Simulation summary

At the r²SCAN level, the (110) surface of RbAgC$_2$ (P4/mmm) (12.6 Å thin film) shows an ionization energy of 5.08 eV.

At the HSE06 level, $\mathrm{Sb_{P}}$ (next to 4 Cu and 3 Zr) in Zr$_2$Cu$_2$P$_3$ (P$\bar{1}$) (site fraction 1/12) shows a substitution energy of 1.83 eV.

At the HSE06 level, the (11$\bar{2}$0) surface of SrCu$_2$Sn (R$\bar{3}$m) (6.7 Å thin film) (remark: doubtful: this k-mesh is coarse for a metal) shows a work function of 3.92 eV.

According to GGA-PBEsol, the (001) surface of MnCoPt$_2$Ni$_2$ (P2/m) (6.3 Å thin film) has a density of states within about 0.2 eV of the Fermi level of 0.937 states/eV per atom, a spin polarisation near the Fermi level of -12.98 % and a largest spin moment on one atom of 3.391 μB.

According to TM, the (100) surface of TiVO4 (I41md) (9.7 Å film) has a density of states within about 0.2 eV of the Fermi level of 0.187 states/eV per atom, a spin polarisation near the Fermi level of 98.18 % and a largest spin moment on one atom of 1.608 μB.

According to EV93, the (11$\bar{2}$0) surface of Al$_4$PAsSb$_2$ (P3m1) (10.3 Å thin film) has an ionization energy of 4.68 eV.

At the r²SCAN level, InTe (Fm-3m) shows a density of states within about 0.4 eV of the Fermi level of 0.432 states/eV per atom.

At the HSE06 level, a neutral Ga-on-Pt antisite in LaPtGaN (P4/nmm) (32-atom cell, from the pure elements) (remark: doubtful: it includes the strain energy of another functional's geometry) shows a formation energy of 1.31 eV.